Calculations on the O*-assisted conversion of Mo(acac)2* to Mo(CH3C(O)CHC(CH2)O)(acac)* + OH* on Mo(321) (acac: acetylacetonate) with harmonic transition-state theory on rev-vdW-DF2 (remark: this method missed its lab check on barriers) yield a log10(k_f/s⁻¹) at 200 °C, per site at unit coverages of 3.2, a log10(k_f/s⁻¹) at 300 °C, per site at unit coverages of 4.8, a log10(k_f/s⁻¹) at 400 °C, per site at unit coverages of 6.0 and a log10 k_b (s⁻¹ per site, unit coverages) at 300 °C of 4.3.